BaIrAuGa2 (P4/mmm) by r²SCAN => imaginary part of the interband dielectric function at 3 eV 13, imaginary part of the interband dielectric function at 5 eV 8.5
MgZrPtGa (F-43m) by r²SCAN => imaginary part of the interband dielectric function at 3 eV 15, imaginary part of the interband dielectric function at 5 eV 14
Mo12NiAl3 (Pmmm) by r²SCAN => imaginary part of the interband dielectric function at 3 eV 25, imaginary part of the interband dielectric function at 5 eV 14
Ca3Rh2Bi4 (C2/m) by r2SCAN+rVV10 => imaginary part of the interband dielectric function at 3 eV 12, imaginary part of the interband dielectric function at 5 eV 7.4
Ca2MgNi4Sb3 (P-4m2) by r²SCAN => imaginary part of the interband dielectric function at 3 eV 6.9, imaginary part of the interband dielectric function at 5 eV 6.4
TbZn2 (Imma) by r²SCAN => imaginary part of the interband dielectric function at 3 eV 8.2, imaginary part of the interband dielectric function at 5 eV 8.8
Y2Pd6B (R-3m) by r²SCAN => imaginary part of the interband dielectric function at 0.5 eV 41, imaginary part of the interband dielectric function at 0.75 eV 57, imaginary part of the interband dielectric function at 1 eV 26, imaginary part of the interband dielectric function at 1.25 eV 18, imaginary part of the interband dielectric function at 1.5 eV 17, imaginary part of the interband dielectric function at 2 eV 22
Sc2PdAu (Fm-3m) by r²SCAN => imaginary part of the interband dielectric function at 3 eV 6.3, imaginary part of the interband dielectric function at 5 eV 11
Ti6AuSb2 (P-62m) by r²SCAN => imaginary part of the interband dielectric function at 3 eV 17, imaginary part of the interband dielectric function at 5 eV 7.9
YWN2 (Pnma) by r²SCAN => imaginary part of the interband dielectric function at 0.5 eV 14, imaginary part of the interband dielectric function at 0.75 eV 11, imaginary part of the interband dielectric function at 1 eV 10, imaginary part of the interband dielectric function at 1.25 eV 11, imaginary part of the interband dielectric function at 1.5 eV 12, imaginary part of the interband dielectric function at 2 eV 8.8
Cu2Au6Zn (C2/m) by r²SCAN => imaginary part of the interband dielectric function at 0.5 eV 81, imaginary part of the interband dielectric function at 0.75 eV 61, imaginary part of the interband dielectric function at 1 eV 26, imaginary part of the interband dielectric function at 1.25 eV 11, imaginary part of the interband dielectric function at 1.5 eV 5.9, imaginary part of the interband dielectric function at 2 eV 4.9
Nb2IrS6 (C2/m) by r2SCAN+rVV10 => imaginary part of the interband dielectric function at 3 eV 9.6, imaginary part of the interband dielectric function at 5 eV 12
AuGe2SiP4 (Fmm2) by r²SCAN => imaginary part of the interband dielectric function at 0.5 eV 3.5, imaginary part of the interband dielectric function at 0.75 eV 4.8, imaginary part of the interband dielectric function at 1 eV 4.0, imaginary part of the interband dielectric function at 1.25 eV 4.0, imaginary part of the interband dielectric function at 1.5 eV 8.6, imaginary part of the interband dielectric function at 2 eV 10
Ca3RhIn3Ge2 (P-62m) by r²SCAN => imaginary part of the interband dielectric function at 3 eV 14, imaginary part of the interband dielectric function at 5 eV 5.4
LaPd3Al5 (Cmcm) by r²SCAN => imaginary part of the interband dielectric function at 3 eV 10, imaginary part of the interband dielectric function at 5 eV 6.2
W5Mn (Cmmm) by r²SCAN => imaginary part of the interband dielectric function at 3 eV 18, imaginary part of the interband dielectric function at 5 eV 20